GGA-PBE predicts that Ca3Ni5In (P-3m1) has a crystal density of 5.64 g/cm3, a ΔE vs. competing phases of 42 meV/atom, an energy of cohesion of 3.74 eV per atom and a density of states at the Fermi energy of 0.56 per eV per atom. HSE06, with the vacuum from r2SCAN gives the A-type scandium oxide (01-11) surface an ionization energy (HSE06) of 6.76 eV and a HSE06 electron affinity of 1.60 eV.